Computed values

formula  symmetry  system  method  remark  result
lanthanum thallium iodide (LaTlI)  -  neutral I antisite on the Tl site in a sheet, simulation box of 24 atoms  r²SCAN  -  geometric thickness (center to center of the outermost atoms) 8.681 Å; average outward breathing displacement of the defect's nearest neighbours 0.022 Å; maximum host-atom displacement Δr$_{max}$ 0.304 Å
tungsten molybdenum oxide (WMo$_2$O$_8$)  -  neutral W antisite on the Mo site in a sheet, simulation box of 33 atoms  r²SCAN  -  geometric thickness (center to center of the outermost atoms) 6.992 Å; average outward breathing displacement of the defect's nearest neighbours 0.000 Å; maximum host-atom displacement Δr$_{max}$ 0.043 Å
MnSnS4  -  neutral Mn vacancy in a sheet, 36-atom cell  HSE06  -  geometric thickness (center to center of the outermost atoms) 2.870 Å; average outward breathing displacement of the defect's nearest neighbours 0.150 Å; maximum host-atom displacement Δr$_{max}$ 0.289 Å
Hf2S3Se  -  neutral Hf vacancy (next to 3 S and 3 Se) in a sheet, 36-atom cell  r²SCAN  -  geometric thickness (center to center of the outermost atoms) 3.409 Å; average outward breathing displacement of the defect's nearest neighbours 0.170 Å; maximum host-atom displacement Δr$_{max}$ 0.938 Å
ordered InSe$_{0.5}$S$_{0.5}$  -  neutral Se monovacancy in a sheet, simulation box of 32 atoms  r²SCAN  -  geometric thickness (center to center of the outermost atoms) 5.424 Å; average outward breathing displacement of the defect's nearest neighbours -0.275 Å; maximum host-atom displacement Δr$_{max}$ 0.348 Å
triclinic BiTeSe$_4$  P-1  2D sheet, number of layers: 2  rVV10  doubtful: the cells may differ in a second way, such as a distortion that only some of them made, so their differences needn't come from the stated change  geometric thickness (center to center of the outermost atoms) 9.398 Å; average interlayer distance d 5.953 Å
Bi$_5$SbS$_3$Te$_6$  -  neutral S monovacancy (site 2 of 3) in a sheet, simulation box of 30 atoms  r²SCAN  -  geometric thickness (center to center of the outermost atoms) 7.722 Å; average outward breathing displacement of the defect's nearest neighbours -0.094 Å; maximum host-atom displacement Δr$_{max}$ 0.561 Å
orthorhombic ZrSSe  Pmn2$_1$  2D sheet, number of layers: 5  HSE06+D3  doubtful: the cell may not be fully relaxed  geometric thickness (center to center of the outermost atoms) 27.83 Å; average interlayer distance d 6.162 Å
Hf$_3$SSe$_2$Te$_3$  -  neutral S monovacancy in a sheet, simulation box of 36 atoms  GGA-PBEsol  -  geometric thickness (center to center of the outermost atoms) 3.589 Å; average outward breathing displacement of the defect's nearest neighbours 0.452 Å; maximum host-atom displacement Δr$_{max}$ 0.452 Å
niobium tin sulfide (NbSn$_3$S$_8$)  -  neutral Nb antisite on the Sn site (site 1 of 2) in a sheet, simulation box of 36 atoms  r²SCAN  -  geometric thickness (center to center of the outermost atoms) 3.133 Å; average outward breathing displacement of the defect's nearest neighbours -0.059 Å; maximum host-atom displacement Δr$_{max}$ 0.413 Å
manganese platinum oxide (MnPt$_3$O$_8$)  -  neutral O monovacancy (next to 1 Mn and 2 Pt) in a sheet, simulation box of 36 atoms  r²SCAN  not the ground state  geometric thickness (center to center of the outermost atoms) 2.020 Å; average outward breathing displacement of the defect's nearest neighbours -0.031 Å; maximum host-atom displacement Δr$_{max}$ 0.113 Å
HfSeHBr  -  neutral Se monovacancy in a sheet, simulation box of 36 atoms  HSE06  -  geometric thickness (center to center of the outermost atoms) 3.785 Å; average outward breathing displacement of the defect's nearest neighbours -0.053 Å; maximum host-atom displacement Δr$_{max}$ 0.130 Å
PdTeI$_2$  -  substitutional S on the I site (2-fold site) in a sheet, 12.5% S-doped  r²SCAN  -  geometric thickness (center to center of the outermost atoms) 7.415 Å; mean dopant-site bond length (CN = 2) 2.529 Å; change in the in-plane area per atom -1.321 %
palladium tin telluride (Pd$_5$SnTe$_2$)  -  neutral Pd monovacancy (10-fold site) in a sheet, simulation box of 32 atoms  r²SCAN  -  geometric thickness (center to center of the outermost atoms) 7.273 Å; average outward breathing displacement of the defect's nearest neighbours -0.075 Å; maximum host-atom displacement Δr$_{max}$ 0.304 Å
tantalum telluride (Ta$_2$Te$_3$)  -  neutral Te monovacancy (site 3 of 3) in a sheet, simulation box of 30 atoms  r²SCAN  -  geometric thickness (center to center of the outermost atoms) 4.148 Å; average outward breathing displacement of the defect's nearest neighbours 0.033 Å; maximum host-atom displacement Δr$_{max}$ 0.085 Å
tetragonal phosphonium bromide  P4/nmm  2D sheet, number of layers: 2  HSE06+D3  -  geometric thickness (center to center of the outermost atoms) 8.540 Å; average interlayer distance d 4.271 Å
AuAg4  -  (001) film, about 10 Å thick ({100} on the underlying cubic axes), with Li for the outermost Ag  GGA-PBEsol  doubtful  geometric thickness (center to center of the outermost atoms) 7.721 Å
HfVS2Se2  -  neutral Se vacancy in a sheet, 36-atom cell  GGA-PBEsol  -  geometric thickness (center to center of the outermost atoms) 3.391 Å; average outward breathing displacement of the defect's nearest neighbours 0.424 Å; maximum host-atom displacement Δr$_{max}$ 0.445 Å
orthorhombic C$_2$N$_2$H$_5$Cl  Cmc2$_1$  2D sheet, number of layers: 3  HSE06+D3  -  geometric thickness (center to center of the outermost atoms) 13.21 Å; average interlayer distance d 5.192 Å
gallium  -  (010)-oriented film, ca. 12 Å thick, outermost gallium exchanged for aluminum  GGA-PBEsol  doubtful  geometric thickness (center to center of the outermost atoms) 10.06 Å
barium magnesium fluoride  -  (010)-oriented film, ca. 7 Å thick, outermost fluorine exchanged for hydrogen  GGA-PBEsol  -  geometric thickness (center to center of the outermost atoms) 5.173 Å; substituent–host NN distance in the slab 1.870 Å
tin tungsten molybdenum sulfide (SnWMoS$_6$)  -  neutral S monovacancy (next to 1 Mo and 2 Sn) in a sheet, simulation box of 27 atoms  r²SCAN  -  geometric thickness (center to center of the outermost atoms) 3.206 Å; average outward breathing displacement of the defect's nearest neighbours 0.251 Å; maximum host-atom displacement Δr$_{max}$ 0.653 Å
Sn2GeS2Se4  -  Bi substituting for Sn in a sheet, 16.7% Bi  r²SCAN  -  geometric thickness (center to center of the outermost atoms) 3.135 Å; mean dopant-site bond length (CN = 6) 2.787 Å; change in the in-plane area per atom 1.120 %
Zr3S2Se4  -  neutral Se vacancy (site 2 of 2) in a sheet, 27-atom cell  r²SCAN  -  geometric thickness (center to center of the outermost atoms) 3.354 Å; average outward breathing displacement of the defect's nearest neighbours 0.325 Å; maximum host-atom displacement Δr$_{max}$ 0.330 Å
Mo$_3$S$_2$Se$_4$  -  neutral Se monovacancy (site 1 of 4) in a sheet, simulation box of 27 atoms  HSE06  -  geometric thickness (center to center of the outermost atoms) 3.400 Å; average outward breathing displacement of the defect's nearest neighbours -0.033 Å; maximum host-atom displacement Δr$_{max}$ 0.088 Å
tungsten vanadium selenide (WV$_3$Se$_8$)  -  neutral Se monovacancy (site 3 of 4) in a sheet, simulation box of 36 atoms  GGA-PBEsol  -  geometric thickness (center to center of the outermost atoms) 3.310 Å; average outward breathing displacement of the defect's nearest neighbours 0.084 Å; maximum host-atom displacement Δr$_{max}$ 0.103 Å
ordered PtSe$_{1.5}$Te$_{0.5}$  -  neutral Te antisite on the Se site (site 3 of 3) in a sheet, simulation box of 24 atoms  r2SCAN+D3(BJ)  -  geometric thickness (center to center of the outermost atoms) 8.643 Å; average outward breathing displacement of the defect's nearest neighbours 0.021 Å; maximum host-atom displacement Δr$_{max}$ 0.092 Å
S1 Sb4 Se1 Te4  -  neutral antimony vacancy (V_Sb) (site 2 of 4) in a sheet, supercell size: 20 atoms  GGA-PBEsol  -  geometric thickness (center to center of the outermost atoms) 7.401 Å; average outward breathing displacement of the defect's nearest neighbours 0.085 Å; maximum host-atom displacement Δr$_{max}$ 0.300 Å
Hf$_2$ZrS$_4$Se$_2$  -  neutral Se monovacancy (next to 1 Hf and 2 Zr) in a sheet, simulation box of 27 atoms  r²SCAN  -  geometric thickness (center to center of the outermost atoms) 3.191 Å; average outward breathing displacement of the defect's nearest neighbours 0.337 Å; maximum host-atom displacement Δr$_{max}$ 0.354 Å
SnZnTe2  -  neutral Te vacancy (next to 3 Sn) in a sheet, 36-atom cell  r²SCAN  -  geometric thickness (center to center of the outermost atoms) 5.489 Å; average outward breathing displacement of the defect's nearest neighbours -0.267 Å; maximum host-atom displacement Δr$_{max}$ 0.337 Å
Bi$_2$S$_2$Se  -  neutral Bi antisite on the S site in a sheet, simulation box of 35 atoms  r²SCAN  -  geometric thickness (center to center of the outermost atoms) 7.453 Å; average outward breathing displacement of the defect's nearest neighbours -0.021 Å; maximum host-atom displacement Δr$_{max}$ 0.080 Å
Bi4Sb2S2Te7  -  Cd substituting for Bi (site 2 of 4) in a sheet, 12.5% Cd  r²SCAN  -  geometric thickness (center to center of the outermost atoms) 7.692 Å; mean dopant-site bond length (CN = 6) 2.989 Å; change in the in-plane area per atom -0.196 %